r2SCAN shifted to the HSE06 gap gives Ba4ScWReO12 in R3m an onset of direct absorption at 1 per μm of 3.49 eV, a computed onset above band gap of 0.23 eV, an onset of direct absorption at 10 per μm of 3.74 eV, a direct absorption at 589 nm of 0.00 per μm and an efficiency of an ideal solar cell 0.5 μm thick by direct absorption of 1.6 %.

r2SCAN shifted to the HSE06 gap gives K3Tl(SO4)2 in P-3m1 an onset of direct absorption at 1 per μm of 5.42 eV, a computed onset above band gap of 0.11 eV, an onset of direct absorption at 10 per μm of 5.50 eV, a direct absorption at 589 nm of 0.00 per μm and an efficiency of an ideal solar cell 0.5 μm thick by direct absorption of 0.0 %.